## orthorhombic ZrO₂(100)/orthorhombic ScAlN₂(010) [wurtzite (10-10)]
r²SCAN+rVV10 results
W_sep: 1.99 J m-2
shortest interatomic distance across the interface: 2.06 angstrom
interface dipole (ID): 1.83 eV

## orthorhombic P(010) covered by cubic HoMg(110)
r²SCAN+rVV10 with HSE06 band edges results
remark: this method failed a lab check: a barrier's change between two metals on one substrate; 4f levels left out
electron injection barrier: 0.241 eV
hole injection barrier: 0.152 eV

## orthorhombic NdBO₃(101) on HfO₂(100) [Pca2₁]
r²SCAN+rVV10 with HSE06 band edges results
remark: 4f levels left out
ΔEv (NdBO₃ relative to HfO₂): 0.917 eV
ΔEc (NdBO₃ relative to HfO₂): 1.30 eV

## MoSeS/In2Se3-tet heterobilayer
r²SCAN+rVV10 with HSE06 band edges results
remark: this method failed a lab check: barrier for holes
ΔEv (In₂Se₃-tet relative to MoSeS): 0.796 eV

## F-43m CdTe(110) on Pnma CaTiO3(001)
r²SCAN+rVV10 with HSE06 band edges results
ΔEv (CdTe relative to CaTiO₃): 2.65 eV
ΔEc (CdTe relative to CaTiO₃): 0.0167 eV

## Bi₂Se₃/HfSSe heterobilayer
HSE06 with r²SCAN's spin-orbit shift results
calculated bandgap of HfSSe: 1.41 eV
calculated bandgap of Bi₂Se₃: 0.915 eV

## monoclinic La₂SiO₅(101̄)/hexagonal MoTe₂(0001)
r²SCAN+rVV10 results
W_sep: 0.374 J m-2
shortest interatomic distance across the interface: 3.07 angstrom
interface dipole (ID): -0.0178 eV

## Er₃Si₅ on top of CdS(0001)
r²SCAN with HSE06 band edges results
remark: this method failed a lab check: a barrier's change between two contacts on one III–V crystal; this method failed a lab check: a barrier's change between two nitrides or other such compounds on Si or Ge; 4f levels left out
electron injection barrier: 0.467 eV
hole injection barrier: 1.70 eV

## tetragonal InGaP₂(100) [zincblende (110)]/orthorhombic RuP₂(101)
r²SCAN+rVV10 results
W_sep: 1.62 J m-2
shortest interatomic distance across the interface: 2.19 angstrom
interface dipole (ID): -0.122 eV

## orthorhombic Sr₃Sn₂O₇(100)/tetragonal ZnGeAs₂(100)
r²SCAN+rVV10 results
W_sep: 0.967 J m-2
shortest interatomic distance across the interface: 1.85 angstrom
interface dipole (ID): -2.57 eV

## P21/m ZrSe3(001) on P42/mnm TiO2(100)
r²SCAN+rVV10 with HSE06 band edges results
ΔEv (ZrSe₃ relative to TiO₂): 2.37 eV
ΔEc (ZrSe₃ relative to TiO₂): -0.0556 eV

## Cu(001)–fluorite-type PbF₂(111) interface
r²SCAN+rVV10 with HSE06 band edges results
electron injection barrier: 2.12 eV

## cubic Sc₃InN(111)/trigonal ZrS₂(0001)
r²SCAN+rVV10 results
shortest interatomic distance across the interface: 2.56 angstrom
interface dipole (ID): -1.38 eV

## cubic NdS(100)/orthorhombic BaB₂Se₆(001)
r²SCAN+rVV10 results
shortest interatomic distance across the interface: 2.86 angstrom
interface dipole (ID): -1.92 eV

## Fm-3m Pt(110) on P4mm BaTiO3(110), fit 2
r²SCAN+rVV10 results
shortest interatomic distance across the interface: 1.99 angstrom
interface dipole (ID): 1.07 eV

## orthorhombic Ca₂SnO₄(010)/TiO₂(110) [P4₂/mnm]
r²SCAN+rVV10 results
W_sep: 1.39 J m-2
shortest interatomic distance across the interface: 1.79 angstrom
interface dipole (ID): -2.47 eV

## hexagonal C(0001)/cubic Ca₃SnO(110)
r²SCAN+rVV10 results
remark: this method failed a lab check: work of separation
W_sep: 0.517 J m-2

## orthorhombic Cu₂ZnSiS₄(010)/trigonal Hf₂N₂S(0001)
r²SCAN+rVV10 results
W_sep: 1.04 J m-2
shortest interatomic distance across the interface: 1.97 angstrom
interface dipole (ID): -0.128 eV

## P63/m Nb3Se4(10-10) on P4/nmm Ba2OTe(001)
r²SCAN+rVV10 results
shortest interatomic distance across the interface: 2.80 angstrom
interface dipole (ID): 1.03 eV

## rhombohedral NaInSe₂(101̄4) on cubic ZnSe(110)
r²SCAN+rVV10 with HSE06 band edges results
ΔEv (NaInSe₂ relative to ZnSe): -0.484 eV
ΔEc (NaInSe₂ relative to ZnSe): -1.04 eV

## cubic MgSc₂S₄(110) on tetragonal CuGaS₂(110)
r²SCAN+rVV10 with HSE06 band edges results
ΔEv (MgSc₂S₄ relative to CuGaS₂): -0.979 eV
ΔEc (MgSc₂S₄ relative to CuGaS₂): -0.554 eV

## tetragonal Cr₅B₃(101)/cubic ZnSe(110)
r²SCAN+rVV10 results
shortest interatomic distance across the interface: 2.14 angstrom
interface dipole (ID): 0.409 eV

## InAlP (31.25% In)/AlAsP (81.25% P) heterojunction grown on AlAs₀.₁₈₇₅P₀.₈₁₂₅(001)
HSE06+SOC results
ΔEc (AlAs₀.₁₈₇₅P₀.₈₁₂₅ relative to In₀.₃₁₂₅Al₀.₆₈₇₅P): -0.119 eV
ΔEv (In₀.₃₁₂₅Al₀.₆₈₇₅P relative to AlAs₀.₁₈₇₅P₀.₈₁₂₅): 0.170 eV
calculated bandgap of In₀.₃₁₂₅Al₀.₆₈₇₅P: 2.09 eV
calculated bandgap of AlAs₀.₁₈₇₅P₀.₈₁₂₅: 2.15 eV

## InOBr/ZrNBr heterobilayer
r²SCAN+rVV10 with HSE06 band edges results
ΔEc (InOBr relative to ZrNBr): 0.0955 eV

## cubic Al(110)/cubic BeTe(110)
r²SCAN+rVV10 results
shortest interatomic distance across the interface: 2.48 angstrom
interface dipole (ID): -0.229 eV

## tetragonal OsAl₂(101)/hexagonal WSe₂(0001)
r²SCAN+rVV10 results
W_sep: 0.553 J m-2
shortest interatomic distance across the interface: 2.61 angstrom
interface dipole (ID): 0.162 eV

## InP/In0.4375Ga0.5625As on InP(110)
HSE06+SOC results
ΔEc (In₀.₄₃₇₅Ga₀.₅₆₂₅As relative to InP): -0.323 eV
ΔEv (InP relative to In₀.₄₃₇₅Ga₀.₅₆₂₅As): -0.460 eV
calculated bandgap of InP: 1.38 eV
calculated bandgap of In₀.₄₃₇₅Ga₀.₅₆₂₅As: 0.601 eV

## Im-3m Mo(100) on R-3m Ba3As2O8(01-12)
r²SCAN+rVV10 results
remark: this method failed a lab check: work of separation
W_sep: 1.16 J m-2

## 2H delafossite AgAlO₂
r2SCAN results
calculated electronic band gap: 1.90 eV
lab value: AgAlO2 (β, cristobalite type): band gap 2.83 eV

## Pt(001)–rock salt-type NaF(110) interface
r²SCAN+rVV10 results
remark: this method failed a lab check: a work of adhesion's change between two substrates
W_sep: 0.720 J m-2
effective work of adhesion min(W_sep, 2γ_metal): 0.723 J m-2
contact angle: 135 deg

## amorphous ZrO₂–TaW interface
r2SCAN results
remark: a learned potential made the glass
work function Φ of the detached electrode: 4.09 eV
unrelaxed W_sep: 3.45 J m-2

## SrWN3 (P1)
r2SCAN results
shear modulus G: 60 GPa
tensile modulus: 154 GPa